Computed values

formula	space group	theory	bulk modulus [GPa]
MoNbTa2B4	Amm2	r2SCAN	299
Zr2NbSn	P4/mmm	r2SCAN	119
Y2Ti3O9	Pnma	r2SCAN	184
trigonal LiKSO4	-	r2SCAN	40
Al4Sc3	Immm	r2SCAN	83
Co3Pd4	C2/m	r2SCAN	175
C12H14Cl4N2O2U	P-1	r2SCAN+rVV10	17
In5Mn2Hf4	P2/m	r2SCAN	92